First-principles data

Within r2SCAN, cubic Li-Zr-Pt-Zn compound LiZrPtZn (F-43m, No. 216) is found to have a mass density of 9.40 g/cm3, a cohesive energy of 4.27 eV per atom and a N(EF) of 0.623 per eV per atom.

Within r²SCANh, orthorhombic strontium palladium hydride Sr2PdH4 (Pnma, No. 62) is found to have a theoretical band gap Eg of 2.63 eV.

trigonal Cr3V2S6Cl2 (P-3m1, No. 164) was studied in r2SCAN, where its mass density equals 3.70 g/cm3, its E_hull (compound itself excluded from the hull) equals 79 meV per atom and its cohesive energy equals 4.25 eV per atom.

Within HSE06, tetragonal palladium platinum bromide PdPtBr4 (P42/m, No. 84) is found to have a theoretical minimum direct band gap of 2.04 eV.

hexagonal uranium tantalum carbide U2TaC3 (P63/mmc, No. 194) was studied in r2SCAN, where its largest local moment equals 1.18 μB, its magnetisation μ0M equals 0.00 T, its spin polarization ratio at the Fermi energy (absolute value) equals 0.0 % and its E(lowest non-FM order) − E(FM) equals -13 meV per magnetic atom.

Within r2SCAN, tetragonal Co5B2P (I4/mcm, No. 140) is found to have a ΔHf of -0.25 eV per atom.

rhombohedral nickel scandium fluoride NiScF6 (R-3, No. 148) (element: Ni) was studied in PBEsol+U+V, where its mean Hubbard parameter U from linear-response calculations equals 6.74 eV, its average metal–ligand intersite Hubbard V from linear response equals 1.16 eV and its d-projected weight at the valence-band maximum (VBM) within PBEsol+U+V equals 5 %.

Within r²SCAN+rVV10, rhombohedral sodium manganese cadmium phosphide NaMn2Cd2P3 (R3m, No. 160) is found to have a net magnetic moment μ of 0.00 μB/atom.

orthorhombic Ca2Sc3Ge2Si3 (Cmcm, No. 63) was studied in PBE, where its net magnetic moment μ equals 0.00 μB/atom.

triclinic Pb6Te5I2 (P-1, No. 2) was studied in r²SCAN+rVV10, where its cell volume per atom equals 37.0 Å³ per atom.

CaGdAlO4 (C2/m) was studied in PBE, where its cell volume per atom equals 11.7 Å³ per atom.

Within r2SCAN, Li3BaMg (Cm) is found to have a mass density of 2.02 g/cm3, a cohesive energy of 1.71 eV per atom and a N(EF) of 0.543 per eV per atom.

Within r²SCAN+rVV10, rhombohedral iron niobium oxide Fe5Nb2O12 (R3, No. 146) is found to have a cell volume per atom of 10.9 Å³ per atom.

Within r2SCAN, Ti2Os4GeAs (P4/mmm) is found to have a mass density of 14.55 g/cm3, a cohesive energy of 6.32 eV per atom and a N(EF) of 0.60 per eV per atom.

K2HgO2 (I4/mmm) was studied in HSE06, where its theoretical minimum direct band gap equals 3.71 eV.

Within r²SCAN+U, BaSrMn2O6 (P63/mmc) is found to have a ΔHf of -2.54 eV per atom.